DFT results

r²SCAN+rVV10 gives trigonal Au4 Cl1 P1 (P3) a calculated density of 11.51 g cm⁻³, an E_hull (compound itself excluded from the hull) of 80 meV/atom, a cohesive energy of 3.49 eV atom⁻¹ and a density of states at the Fermi level of 0.21 per eV per atom.